DFT results

With RPBE ΔSCF on r2SCAN+rVV10 geometries, we obtain for an S atom (in F2S; bonded to 2 F, and to Ta of the surface) of reacted SF6 (split into F2S (on Ta) and 4 × F (on Ta)) on distorted cubic TaN(100) without adsorbates (coverage 0.65 × 10¹⁴ cm⁻²) (remark: not checked against measurements; the thin slab distorts; the surface is metastable, as it has a lower form; the slab is probably too thin, so it may be 0.4 eV off; other products may be lower) a core-level S 2p3/2 binding-energy shift (relative to S bonded to 6 F in gaseous SF6, after adding the adsorbate-free surface's work function) of -11.07 eV.

Calculations on an S atom (in CH3O3S; bonded to 3 O and C) of reacted MeSO3H (split into CH3O3S (on Si) and H (on O)) on dried a-SiO2 with strained, exposed Si atoms and 1.4 free OH groups per nm² (coverage 0.69 × 10¹⁴ cm⁻²) with r2SCAN ΔSCF on r2SCAN+rVV10 geometries (remark: not checked against measurements; one small patch, and a learned potential made the glass; the surface is metastable, as it has a lower form; other products may be lower) yield a core-level S 2p3/2 binding-energy shift (relative to S bonded to 3 O and C in gaseous MeSO3H) of 0.05 eV, an initial-state part of the S 2p3/2 shift (relative to S bonded to 3 O and C in gaseous MeSO3H) of 0.91 eV and a final-state (screening) part of the S 2p3/2 shift (relative to S bonded to 3 O and C in gaseous MeSO3H) of -0.86 eV.

Calculations on an S atom (in C4H4S; bonded to C, and to 2 Ru and Al of the surface) of reacted thiophene (rearranged) on bare RuAl(110) (coverage 1.00 per nm²) with PBEsol ΔSCF on r2SCAN+rVV10 geometries (remark: not checked against measurements; other products may be lower) yield a core-level S 2p3/2 binding-energy shift (relative to S bonded to 2 C in gaseous thiophene, after adding the adsorbate-free surface's work function) of -2.52 eV.

With PBEsol ΔSCF on r2SCAN+rVV10 geometries, we obtain for an S atom (in C2H5S; bonded to C, and to 2 In of the surface) of reacted EtSH (split into C2H5S (on In) and H (on O)) on clean bixbyite In2O3(111) surface (coverage 0.56 × 10¹⁴ cm⁻²) (remark: not checked against measurements; other products may be lower) a core-level S 2p3/2 binding-energy shift (relative to S bonded to H and C in gaseous EtSH) of -2.05 eV.

Calculations on an S atom (bonded to H and C, and to Ti of the surface) of intact adsorbed EtSH on bare TiN(100) (coverage 0.86 per nm²) with r2SCAN ΔSCF on r2SCAN+rVV10 geometries (remark: not checked against measurements) yield a core-level S 2p3/2 binding-energy shift (relative to S bonded to H and C in gaseous EtSH, after adding the adsorbate-free surface's work function) of -2.12 eV, an initial-state part of the S 2p3/2 shift (relative to S bonded to H and C in gaseous EtSH, after adding the adsorbate-free surface's work function) of 0.95 eV and a final-state (screening) part of the S 2p3/2 shift (relative to S bonded to H and C in gaseous EtSH, after adding the adsorbate-free surface's work function) of -3.07 eV.

Calculations on an S atom (bonded to 3 Rh of the surface) of adsorbed atomic S on clean Rh(111) (coverage 1.01 × 10¹⁴ cm⁻²) with RPBE ΔSCF on r2SCAN+rVV10 geometries (remark: not checked against measurements) yield a core-level S 2p3/2 binding-energy shift (relative to S bonded to 2 H in gaseous H2S, after adding the adsorbate-free surface's work function) of -3.56 eV.

With RPBE ΔSCF on r2SCAN+rVV10 geometries, we obtain for an S atom (bonded to 3 Ru of the surface) of adsorbed atomic S on Ru(0001), with a full layer of H in fcc hollows (coverage 0.99 per nm²) (remark: not checked against measurements) a core-level S 2p3/2 binding-energy shift (relative to S bonded to 2 H in gaseous H2S, after adding the adsorbate-free surface's work function) of -3.72 eV.

Calculations on an S atom (bonded to 2 O) of intact adsorbed SO2 on bare Si(100) p(2×2) surface with tilted dimers (coverage 0.85 × 10¹⁴ cm⁻²) with r2SCAN ΔSCF on r2SCAN+rVV10 geometries (remark: not checked against measurements; less sure, as electrons probably drifted into a level that the hole pulls down) yield a core-level S 2p3/2 binding-energy shift (relative to S bonded to 2 O in gaseous SO2) of -5.26 eV and a final-state (screening) part of the S 2p3/2 shift (relative to S bonded to 2 O in gaseous SO2) of -3.34 eV.

Calculations on an S atom (in CH3O3S, which has no bond to the surface; bonded to 3 O and C; accepting an H bond from N) of reacted MeSO3H (split into CH3O3S (with no bond to the surface) and H (on N)) on β-Si3N4(0001) slab terminated by 6.0 NH2 and 6.0 NH per square nanometer of surface (coverage 0.67 × 10¹⁴ cm⁻²) with r2SCAN ΔSCF on r2SCAN+rVV10 geometries (remark: not checked against measurements; other products may be lower) yield a core-level S 2p3/2 binding-energy shift (relative to S bonded to 3 O and C in gaseous MeSO3H) of -3.10 eV, an initial-state part of the S 2p3/2 shift (relative to S bonded to 3 O and C in gaseous MeSO3H) of -1.87 eV and a final-state (screening) part of the S 2p3/2 shift (relative to S bonded to 3 O and C in gaseous MeSO3H) of -1.23 eV.

With HSE06 ΔSCF on r2SCAN+rVV10 geometries, we obtain for an S atom (in SH; bonded to H, and to Al of the surface) of reacted H2S (split into SH (on Al) and H (on N)) on clean (10-10) surface of AlN (coverage 1.08 × 10¹⁴ cm⁻²) (remark: not checked against measurements; other products may be lower) a core-level S 2p3/2 binding-energy shift (relative to S bonded to 2 H in gaseous H2S) of -3.55 eV.

With r2SCAN ΔSCF on r2SCAN+rVV10 geometries, we obtain for an S atom (bonded to H and C, and to Co of the surface) of intact adsorbed MeSH on bare CoSi2(111), ending in a Si-Co-Si trilayer (coverage 0.91 per nm²) (remark: not checked against measurements) a core-level S 2p3/2 binding-energy shift (relative to S bonded to H and C in gaseous MeSH, after adding the adsorbate-free surface's work function) of -0.49 eV, an initial-state part of the S 2p3/2 shift (relative to S bonded to H and C in gaseous MeSH, after adding the adsorbate-free surface's work function) of 2.74 eV and a final-state (screening) part of the S 2p3/2 shift (relative to S bonded to H and C in gaseous MeSH, after adding the adsorbate-free surface's work function) of -3.23 eV.

Calculations on an S atom (in F3S; bonded to 3 F, and to Ir of the surface) of reacted SF6 (split into F3S (on Ir) and 3 × F (on Ir)) on clean Ir(111) (coverage 0.98 × 10¹⁴ cm⁻²) with r2SCAN ΔSCF on r2SCAN+rVV10 geometries (remark: not checked against measurements; other products may be lower) yield a core-level S 2p3/2 binding-energy shift (relative to S bonded to 6 F in gaseous SF6, after adding the adsorbate-free surface's work function) of -6.41 eV, an initial-state part of the S 2p3/2 shift (relative to S bonded to 6 F in gaseous SF6, after adding the adsorbate-free surface's work function) of -2.28 eV and a final-state (screening) part of the S 2p3/2 shift (relative to S bonded to 6 F in gaseous SF6, after adding the adsorbate-free surface's work function) of -4.13 eV.

With PBEsol ΔSCF on r2SCAN+rVV10 geometries, we obtain for an S atom (bonded to 2 Ni and 2 Al of the surface) of adsorbed atomic S on clean (110) surface of NiAl (coverage 1.08 × 10¹⁴ cm⁻²) (remark: not checked against measurements) a core-level S 2p3/2 binding-energy shift (relative to S bonded to 2 H in gaseous H2S, after adding the adsorbate-free surface's work function) of -3.76 eV.

Calculations on an S atom (in F4S; bonded to 4 F) of reacted SF6 (split into F4S (on Co) and 2 × F (on Co)) on clean Co(0001) (coverage 1.19 × 10¹⁴ cm⁻²) with r2SCAN ΔSCF on r2SCAN+rVV10 geometries (remark: not checked against measurements; other products may be lower) yield a core-level S 2p3/2 binding-energy shift (relative to S bonded to 6 F in gaseous SF6, after adding the adsorbate-free surface's work function) of -7.01 eV, an initial-state part of the S 2p3/2 shift (relative to S bonded to 6 F in gaseous SF6, after adding the adsorbate-free surface's work function) of -2.61 eV and a final-state (screening) part of the S 2p3/2 shift (relative to S bonded to 6 F in gaseous SF6, after adding the adsorbate-free surface's work function) of -4.40 eV.

Calculations on an S atom (bonded to 2 C, and to Hf of the surface) of intact adsorbed thiophene on (-111)-oriented monoclinic HfO2 after surface hydroxylation (2.3 × 10¹⁴ terminal and 2.3 × 10¹⁴ bridging OH groups/cm²) (coverage 0.76 × 10¹⁴ cm⁻²) with r2SCAN ΔSCF on r2SCAN+rVV10 geometries (remark: not checked against measurements) yield a core-level S 2p3/2 binding-energy shift (relative to S bonded to 2 C in gaseous thiophene) of -0.44 eV, an initial-state part of the S 2p3/2 shift (relative to S bonded to 2 C in gaseous thiophene) of 0.83 eV and a final-state (screening) part of the S 2p3/2 shift (relative to S bonded to 2 C in gaseous thiophene) of -1.27 eV.

Calculations on an S atom (bonded to H and C, and to Cu of the surface) of intact adsorbed PhSH on clean Cu(111) (coverage 1.14 × 10¹⁴ cm⁻²) with r2SCAN ΔSCF on r2SCAN+rVV10 geometries (remark: not checked against measurements) yield a core-level S 2p3/2 binding-energy shift (relative to S bonded to H and C in gaseous PhSH, after adding the adsorbate-free surface's work function) of -0.57 eV, an initial-state part of the S 2p3/2 shift (relative to S bonded to H and C in gaseous PhSH, after adding the adsorbate-free surface's work function) of 2.06 eV and a final-state (screening) part of the S 2p3/2 shift (relative to S bonded to H and C in gaseous PhSH, after adding the adsorbate-free surface's work function) of -2.63 eV.

With r2SCAN ΔSCF on r2SCAN+rVV10 geometries, we obtain for an S atom (in F3S; bonded to 3 F, and to O of the surface) of reacted SF6 (split into F3S (on O) and 3 × F (on Mo)) on p(2×1)-O/Mo(110) (0.5 ML, threefold hollow) (coverage 0.89 × 10¹⁴ cm⁻²) (remark: not checked against measurements; other products may be lower) a core-level S 2p3/2 binding-energy shift (relative to S bonded to 6 F in gaseous SF6, after adding the adsorbate-free surface's work function) of -6.78 eV, an initial-state part of the S 2p3/2 shift (relative to S bonded to 6 F in gaseous SF6, after adding the adsorbate-free surface's work function) of -2.60 eV and a final-state (screening) part of the S 2p3/2 shift (relative to S bonded to 6 F in gaseous SF6, after adding the adsorbate-free surface's work function) of -4.18 eV.

With r2SCAN ΔSCF on r2SCAN+rVV10 geometries, we obtain for an S atom (in a molecule with no bond to the surface; bonded to H and C) of intact adsorbed PhSH on amorphous Al2O3 bearing 7.2 OH groups per square nanometer (coverage 0.90 × 10¹⁴ cm⁻²) (remark: not checked against measurements; one small patch, and a learned potential made the glass; the surface is metastable, as it has a lower form) a core-level S 2p3/2 binding-energy shift (relative to S bonded to H and C in gaseous PhSH) of 0.11 eV, an initial-state part of the S 2p3/2 shift (relative to S bonded to H and C in gaseous PhSH) of 1.05 eV and a final-state (screening) part of the S 2p3/2 shift (relative to S bonded to H and C in gaseous PhSH) of -0.94 eV.

Calculations on an S atom (in C2H5S; bonded to C, and to 3 Y of the surface) of the adsorbed product of the step OH* + EtSH → SEt* + H2O on OH-terminated bixbyite Y2O3(111) with a bridging OH density of 3.1 nm⁻² (coverage 0.52 × 10¹⁴ cm⁻²) with r2SCAN ΔSCF on r2SCAN+rVV10 geometries (remark: not checked against measurements; the product may have lower forms) yield a core-level S 2p3/2 binding-energy shift (relative to S bonded to H and C in gaseous EtSH) of -3.48 eV, an initial-state part of the S 2p3/2 shift (relative to S bonded to H and C in gaseous EtSH) of -1.51 eV and a final-state (screening) part of the S 2p3/2 shift (relative to S bonded to H and C in gaseous EtSH) of -1.97 eV.

Calculations on an S atom (in CH3S; bonded to C, and to 3 W of the surface) of reacted MeSH (split into CH3S (on W) and H (on W)) on bare W(110) (coverage 0.88 per nm²) with r2SCAN ΔSCF on r2SCAN+rVV10 geometries (remark: not checked against measurements; other products may be lower) yield a core-level S 2p3/2 binding-energy shift (relative to S bonded to H and C in gaseous MeSH, after adding the adsorbate-free surface's work function) of -1.50 eV, an initial-state part of the S 2p3/2 shift (relative to S bonded to H and C in gaseous MeSH, after adding the adsorbate-free surface's work function) of 2.38 eV and a final-state (screening) part of the S 2p3/2 shift (relative to S bonded to H and C in gaseous MeSH, after adding the adsorbate-free surface's work function) of -3.88 eV.

With HSE06 ΔSCF on r2SCAN+rVV10 geometries, we obtain for an S atom (bonded to H and C, and to Zr of the surface; donating an H bond to O) of intact adsorbed EtSH on monoclinic ZrO2(-111) hydroxylated to 4.5 bridged OH groups/nm² (coverage 0.75 × 10¹⁴ cm⁻²) (remark: not checked against measurements; at best metastable, as a reacted form is lower) a core-level S 2p3/2 binding-energy shift (relative to S bonded to H and C in gaseous EtSH) of -0.97 eV.

With RPBE ΔSCF on r2SCAN+rVV10 geometries, we obtain for an S atom (bonded to 2 C, and to Si of the surface) of intact adsorbed thiophene on bare NiSi (010) substrate (Pnma axes, b < a, c) (coverage 0.89 × 10¹⁴ cm⁻²) (remark: not checked against measurements; the thin slab distorts; the surface is metastable, as it has a lower form) a core-level S 2p3/2 binding-energy shift (relative to S bonded to 2 C in gaseous thiophene, after adding the adsorbate-free surface's work function) of -1.63 eV.